DFT results

- Ti2NbVSi8 (C222): PET-MAD-S 1.6 (machine-learned potential) formation energy -0.5 eV/atom
- BiRuO3 (R3c): MACE-MPA-0 (machine-learned potential) volume 13 Å³/atom
- Ga2AlAsSb2 (P3m1), under biaxial strain of +0.5% in the (0001) plane: PBEsol strain normal to the (0001) plane -0.259 %
- ordered Mg0.5Zn0.5O (P3m1), uniaxial strain ε = +1.6% along [0001]: HSE06@PBE theoretical band gap 3.4 eV; vs measured: Mg0.5Zn0.5O (alloy): band gap = 4.5 eV (film)
- Nb2VCN2 (P-3m1): LDA density of states within about 0.2 eV of the Fermi level 0.631 states/eV per atom, largest spin moment on one atom 0.000 μB
- V2CO (R-3m): PBE density of states at the Fermi level 0.512 states/eV per atom, mean Fermi velocity 4.223 10⁵ m/s
- ordered Si2.5Ge0.5N4 (Pm), under biaxial strain of +3% in the (001) plane: PBE mean electron effective mass 0.45 m_e
- MgGeO2 (P4mm): rev-vdW-DF2 mean electron effective mass 0.71 m_e